## single ruthenium adatom on Cu(100) whose surface layer is a quarter Ge
transition-state theory on PBEsol with r2SCAN+rVV10's prefactor results
remark: not checked against measurements; a lower route may have been missed; the adatom is metastable, as it's lower once it enters or rearranges the surface; functionals disagree on its spin; the added element's arrangement is assumed; the prefactor is assumed, and may be tenfold off
kex per path, adatom ↔ surface atom (T = 25 °C): 2.5e+09 s⁻¹
kex per path, adatom ↔ surface atom (T = 100 °C): 1.1e+10 s⁻¹
kex per path, adatom ↔ surface atom (T = 250 °C): 5.8e+10 s⁻¹
kex per path, adatom ↔ surface atom (T = 400 °C): 1.5e+11 s⁻¹